Calculated properties

- one Hf atom on suspended single-layer 1H-WSe2 with a pair of neighbouring V_Se in the upper face: r2SCAN+rVV10 (remark: not checked against measurements; leaving the opening costs more) E_b(top→bottom) through the sheet, referenced to the landing site 4.46 eV, penetration barrier from below, relative to the landing site 0.86 eV
- Sc single atom on a free-standing 1H-TaS2 monolayer with a single O-for-S substitution in the top S layer: RPBE on rev-vdW-DF2 geometries (remark: not checked against measurements) E_b(top→bottom) through the sheet, referenced to the landing site 3.79 eV, penetration barrier from below, relative to the landing site 3.38 eV
- one Se atom on free-standing graphene with one N_4V_2 centre (a divacancy whose 4 rim atoms are N): rev-vdW-DF2 on r2SCAN+rVV10 geometries (remark: r2SCAN+rVV10 missed the one such barrier measured; the top is no saddle, but the path's highest minimum; only between two bound sites, not for getting free; partly strain, at r2SCAN+rVV10's lattice constant) E_a for sheet penetration from the landing site 0.00 eV
- Sr adatom on freestanding 1H-MoS2 (monolayer) with a triple S-column vacancy around one ring: rev-vdW-DF2 on r2SCAN+rVV10 geometries (remark: not checked against measurements) barrier to cross the sheet from its landing position 4.70 eV
- one Nb atom on suspended single-layer 1H-WSe2 with a pair of neighbouring V_Se in the upper face: RPBE on r2SCAN+rVV10 geometries (remark: not checked against measurements; the top is a crossing of two electronic states; from below, a trap on the path costs more to leave; leaving the opening costs more) E_b(top→bottom) through the sheet, referenced to the landing site 3.69 eV
- one Re atom on free-standing monolayer 1H-MoS2 with Nb in place of one Mo: rev-vdW-DF2 on r2SCAN+rVV10 geometries (remark: not checked against measurements; a trap on the path costs more to leave; assumes that the spin changes freely) barrier to cross the sheet from its landing position 1.61 eV
- one Cd atom on suspended graphene with a V2 defect whose 4 dangling-bond atoms are exchanged alternately for N and O: r2SCAN+rVV10 (remark: not checked against measurements) barrier to cross the sheet from its landing position 1.31 eV
- one silicon atom on defect-free free-standing single-layer hexagonal BN: HSE06-D3(BJ) on r2SCAN+rVV10 geometries (remark: r2SCAN+rVV10 missed the one such barrier measured; bonds of the sheet break open; the atom probably desorbs more easily than it passes; assumes that the spin changes freely; partly strain, at r2SCAN+rVV10's lattice constant) E_a for sheet penetration from the landing site 5.72 eV